Formula; System; Functional; Remark; Bader atomic charge q(Y) in the electronic ground state [e]; Final-state Bader charge of Y, including the core-hole charge [e]; Initial-state Y 3d5/2 CLS range over like atoms (max − min) [eV]
surface-hydroxylated bixbyite-structured Y2O3(111) bearing 3.1 bridge-bonded OH per nm²; "surface Y atom (bonded to 5 O; 1.6 Å below the adsorbate-free surface's top heavy atom; one of 2 alike) beside the adsorbed product of the step O-H* + AlMe3 → O-AlMe2* + CH4, areal coverage of 0.52 per square nanometer"; r2SCAN on r2SCAN+rVV10 geometries; the product may have lower forms; 2.17; 2.46; 0.10